Computed values

We ran HSE06-D3(BJ)//r2SCAN+rVV10 on the reaction Ru(EtCp)* + H2 → RuH* + EtCpH on amorphous Ta2O5 with 4.7 OH per nm², carrying the product of O-H* + Ru(EtCp)2 → O-Ru(EtCp)* + EtCpH (1.27 nm² cell) (remark: not checked against measurements; a lower path may exist; one patch of a glass that a learned potential made; the saddle covers only part of the step; the slab has a lower form) and found that its E$_{TS}$ relative to the separated reactants is 0.97 eV.

We ran RPA@PBEsol//r2SCAN+rVV10 on SiMe3(OMe) adsorbed on bare anatase TiO2(101) (coverage 0.86 per nm², intact) (remark: not checked against measurements) and found that its E$_{ads}$ (negative for stable adsorption) is -0.93 eV.

We ran DFT-HSE06 on the vacancy–hydrogen complex (V$_{Ga}$–H$_{i}$) in GaN (ground-state configuration in each charge state) (remark: not checked against measurements) and found that its P$_{min}$ (q = -2, E$_F$ at VBM), lowest principal value of the elastic dipole tensor P$_{ij}$ (P > 0 for expansion) is 0.5 eV, its intermediate principal component of the defect elastic dipole in charge state -2, Fermi energy at the valence-band maximum, positive for a defect that expands the host is 2.4 eV and its largest elastic dipole eigenvalue at charge -2, Fermi energy at the valence-band maximum (positive if the lattice expands) is 6.3 eV.

When polar o-Hf$_{0.5}$Zr$_{0.5}$O$_2$ with 12.5% of the cations replaced by Sm and 3.12% of the O sites left vacant as compensation (fully relaxed Hf$_{14}$Zr$_{14}$Sm$_4$O$_{62}$ supercell, one special quasi-random structure) is calculated with r2SCAN+rVV10 (remark: the polar phase is strongly distorted), the Bader charge of Sm (average) is 2.21 e, the Bader charge of Hf (average) is 2.72 e, the Bader charge of Zr (average) is 2.68 e and the Bader charge of O (average) is -1.36 e.